Calculations on Ca7SiN6 in Pbcn (wavelength: 355, thickness: 2000, diameter: 50, bias: 3, gap: G0W0, bands: semilocal) with a photodiode's simulation (drift-diffusion, with G0W0's gap and AMSET on r²SCAN's bands) yield a photodiode bandwidth of 1.77 GHz, a quantum efficiency at 355 nm of 95 %, a bandwidth-efficiency product of 1.68 GHz and a saturation current density of 256.4 A/cm². Calculations on GeSiO4 in P3121 (wavelength: 193, thickness: 2000, diameter: 80, bias: 5, gap: HSE06, bands: semilocal) with a photodiode's simulation (drift-diffusion, with HSE06's gap and AMSET on r²SCAN's bands) (remark: for evenly absorbed light, since the calculation absorbs none) yield a photodiode bandwidth of 0.45 GHz and a saturation current density of 73.6 A/cm². Calculations on SiTeS in P21/c with a photodiode's simulation (drift-diffusion, with HSE06's gap and AMSET on r²SCAN's bands) yield a photodiode bandwidth of 3.85 GHz, a bandwidth-efficiency product of 3.85 GHz, a saturation current density of 142.7 A/cm² and a quantum efficiency at 355 nm of 100 %. Calculations on zinc-blende CdS in F-43m with a photodiode's simulation (drift-diffusion, with HSE06's gap and carriers and r²SCAN's spectrum) (remark: for evenly absorbed light, since the calculation absorbs none) yield a photodiode bandwidth of 2.09 GHz and a saturation current density of 289.2 A/cm². Calculations on Zn2TeO5 in No. 15 with a photodiode's simulation (drift-diffusion, with HSE06's gap and AMSET on r²SCAN's bands) yield a photodiode bandwidth of 11.35 GHz, a bandwidth-efficiency product of 11.35 GHz, a saturation current density of 1373.9 A/cm² and a quantum efficiency at 193 nm of 100 %. Calculations on Ba4In2Te2Se5 in No. 127 with a photodiode's simulation (drift-diffusion, with HSE06's gap and AMSET on r²SCAN's bands) yield a photodiode bandwidth of 0.32 GHz, a bandwidth-efficiency product of 0.32 GHz, a saturation current density of 21.8 A/cm² and a quantum efficiency at 355 nm of 100 %. With a photodiode's simulation (drift-diffusion, with HSE06's gap and AMSET on r²SCAN's bands), we obtain for DyOF in R-3m (remark: for evenly absorbed light, since the calculation absorbs none) a photodiode bandwidth of 1.89 GHz and a saturation current density of 998.8 A/cm². Calculations on Ba3Sc2O5Cl2 in No. 139 with a photodiode's simulation (drift-diffusion, with HSE06's gap and AMSET on r²SCAN's bands) yield a photodiode bandwidth of 2.53 GHz, a bandwidth-efficiency product of 2.53 GHz, a saturation current density of 353.1 A/cm² and a quantum efficiency at 193 nm of 100 %. With a photodiode's simulation (drift-diffusion, with HSE06's gap and AMSET on r²SCAN's bands), we obtain for MgIn2S4 in No. 227 a photodiode bandwidth of 1.13 GHz, a bandwidth-efficiency product of 0.95 GHz, a saturation current density of 237.7 A/cm² and a quantum efficiency at 355 nm of 84 %. Calculations on CdInSbTe in No. 31 (wavelength: 470, thickness: 500, diameter: 20, bias: 1.2, gap: HSE06, bands: semilocal) with a photodiode's simulation (drift-diffusion, with HSE06's gap and AMSET on r²SCAN's bands) yield a photodiode bandwidth of 38.65 GHz, a quantum efficiency at 470 nm of 100 %, a bandwidth-efficiency product of 38.65 GHz and a saturation current density of 7043.3 A/cm². With a photodiode's simulation (drift-diffusion, with HSE06's gap and AMSET on r²SCAN's bands), we obtain for Ag2CrO4 in No. 62 a photodiode bandwidth of 0.05 GHz, a bandwidth-efficiency product of 0.05 GHz, a saturation current density of 2.83 A/cm² and a quantum efficiency at 248 nm of 100 %. Calculations on chalcopyrite ZnGeAs2 in I-42d (wavelength: 940, thickness: 600, diameter: 5, bias: 1.2, gap: HSE06, bands: hse06, shift: 0.1) with a photodiode's simulation (drift-diffusion from r²SCAN+rVV10 and HSE06, with an input set by hand) (remark: with an input set by hand) yield a photodiode bandwidth of 104.75 GHz, a quantum efficiency at 940 nm of 57 %, a bandwidth-efficiency product of 59.53 GHz and a saturation current density of 42779.2 A/cm². Calculations on monoclinic ScOF (wavelength: 193, thickness: 2000, diameter: 50, bias: 3, gap: HSE06, bands: semilocal, shift: -0.4) with a photodiode's simulation (drift-diffusion from r²SCAN and HSE06, with an input set by hand) (remark: with an input set by hand) yield a photodiode bandwidth of 1.08 GHz, a quantum efficiency at 193 nm of 100 %, a bandwidth-efficiency product of 1.08 GHz and a saturation current density of 109.0 A/cm². Calculations on BaAu2GeS4 in No. 23 with a photodiode's simulation (drift-diffusion, with HSE06's gap and carriers and r²SCAN+rVV10's spectrum) (remark: for evenly absorbed light, since the calculation absorbs none) yield a photodiode bandwidth of 2.87 GHz and a saturation current density of 538.7 A/cm². Calculations on NaCaBiF6 in P3 (wavelength: 355, thickness: 2000, diameter: 80, bias: 5, gap: HSE06, bands: semilocal, hole mobility: 0.5) with a photodiode's simulation (drift-diffusion from r²SCAN and HSE06, with an input set by hand) (remark: with an input set by hand; for evenly absorbed light, since the calculation absorbs none) yield a photodiode bandwidth of 0.08 GHz and a saturation current density of 53.7 A/cm². Calculations on Ca2HfO4 in No. 61 (wavelength: 193, thickness: 2000, diameter: 50, bias: 3, gap: HSE06, bands: semilocal, electron mobility: 50) with a photodiode's simulation (drift-diffusion from r²SCAN and HSE06, with an input set by hand) (remark: with an input set by hand) yield a photodiode bandwidth of 3.53 GHz, a quantum efficiency at 193 nm of 100 %, a bandwidth-efficiency product of 3.53 GHz and a saturation current density of 656.3 A/cm². Calculations on ErPO4 in No. 141 with a photodiode's simulation (drift-diffusion, with HSE06's gap and AMSET on r²SCAN's bands) (remark: for evenly absorbed light, since the calculation absorbs none) yield a photodiode bandwidth of 0.58 GHz and a saturation current density of 174.5 A/cm². With a photodiode's simulation (drift-diffusion, with HSE06's gap and AMSET on r²SCAN's bands), we obtain for BaZn2O3 in No. 71 a photodiode bandwidth of 3.95 GHz, a bandwidth-efficiency product of 3.95 GHz, a saturation current density of 612.3 A/cm² and a quantum efficiency at 193 nm of 100 %. Calculations on PrSeBr in No. 14 (wavelength: 200, thickness: 2000, diameter: 50, bias: 3, gap: HSE06, bands: semilocal) with a photodiode's simulation (drift-diffusion, with HSE06's gap and AMSET on r²SCAN's bands) yield a photodiode bandwidth of 0.73 GHz, a quantum efficiency at 200 nm of 100 %, a bandwidth-efficiency product of 0.73 GHz and a saturation current density of 43.5 A/cm². Calculations on Zn3CrO6 in P-1 with a photodiode's simulation (drift-diffusion, with HSE06's gap and AMSET on r²SCAN's bands) yield a photodiode bandwidth of 0.15 GHz, a bandwidth-efficiency product of 0.15 GHz, a saturation current density of 9.4 A/cm² and a quantum efficiency at 355 nm of 100 %. With a photodiode's simulation (drift-diffusion, with HSE06's gap and carriers and r²SCAN+rVV10's spectrum), we obtain for ZnIn2Te4 in No. 10 a photodiode bandwidth of 3.31 GHz, a bandwidth-efficiency product of 0.91 GHz, a saturation current density of 711.8 A/cm² and a quantum efficiency at 980 nm of 27 %. With a photodiode's simulation (drift-diffusion, with HSE06's gap and AMSET on r²SCAN's bands), we obtain for CaGa2S4 in Cccm a photodiode bandwidth of 6.61 GHz, a bandwidth-efficiency product of 6.61 GHz, a saturation current density of 633.1 A/cm² and a quantum efficiency at 213 nm of 100 %. Calculations on BiSbSe3 in No. 62 with a photodiode's simulation (drift-diffusion, with HSE06's gap and AMSET on r²SCAN's bands) yield a photodiode bandwidth of 1.59 GHz, a bandwidth-efficiency product of 1.59 GHz, a saturation current density of 419.7 A/cm² and a quantum efficiency at 670 nm of 100 %. With a photodiode's simulation (drift-diffusion, with HSE06's gap and AMSET on r²SCAN's bands), we obtain for Ca2PbO4 in No. 55 a photodiode bandwidth of 10.06 GHz, a bandwidth-efficiency product of 10.06 GHz, a saturation current density of 1063.5 A/cm² and a quantum efficiency at 266 nm of 100 %. Calculations on NaLiTe in No. 62 (wavelength: 230, thickness: 2000, diameter: 80, bias: 5, gap: HSE06, bands: semilocal) with a photodiode's simulation (drift-diffusion, with HSE06's gap and AMSET on r²SCAN's bands) yield a photodiode bandwidth of 2.09 GHz, a quantum efficiency at 230 nm of 100 %, a bandwidth-efficiency product of 2.09 GHz and a saturation current density of 139.2 A/cm². With a photodiode's simulation (drift-diffusion, with HSE06's gap and AMSET on r²SCAN's bands), we obtain for BiScO4 in No. 13 a photodiode bandwidth of 5.45 GHz, a bandwidth-efficiency product of 5.45 GHz, a saturation current density of 430.0 A/cm² and a quantum efficiency at 248 nm of 100 %. Calculations on KCuHfS3 in Cmcm with a photodiode's simulation (drift-diffusion, with HSE06's gap and AMSET on r²SCAN's bands) yield a photodiode bandwidth of 3.28 GHz, a bandwidth-efficiency product of 2.1958 GHz and a saturation current density of 1830.0 A/cm². Calculations on Mg7Al22O40 in No. 8 with a photodiode's simulation (drift-diffusion, with HSE06's gap and AMSET on r²SCAN's bands) yield a photodiode bandwidth of 2.08 GHz, a bandwidth-efficiency product of 1.64 GHz, a saturation current density of 533.5 A/cm² and a quantum efficiency at 193 nm of 79 %. Calculations on scheelite-type NaTcO4 in I41/a with a photodiode's simulation (drift-diffusion, with HSE06's gap and AMSET on r²SCAN's bands) yield a photodiode bandwidth of 0.43 GHz, a bandwidth-efficiency product of 0.43 GHz, a saturation current density of 37.3 A/cm² and a quantum efficiency at 193 nm of 100 %. Calculations on Tl2Cu2SnTe4 in No. 42 (wavelength: 630, thickness: 500, diameter: 5, bias: 0, gap: HSE06, bands: hse06) with a photodiode's simulation (drift-diffusion, with HSE06's gap and carriers and r²SCAN's spectrum) yield a photodiode bandwidth of 9.89 GHz, a quantum efficiency at 630 nm of 100 %, a bandwidth-efficiency product of 9.89 GHz and a saturation current density of 1404.3 A/cm². With a photodiode's simulation (drift-diffusion, with HSE06's gap and AMSET on r²SCAN's bands), we obtain for Sm2Si2O7 in No. 14 (remark: for evenly absorbed light, since the calculation absorbs none) a photodiode bandwidth of 0.23 GHz and a saturation current density of 93.2 A/cm². Calculations on SrPdTeO6 in P312 with a photodiode's simulation (drift-diffusion, with HSE06's gap and AMSET on r²SCAN's bands) (remark: for evenly absorbed light, since the calculation absorbs none) yield a photodiode bandwidth of 0.16 GHz and a saturation current density of 35.6 A/cm².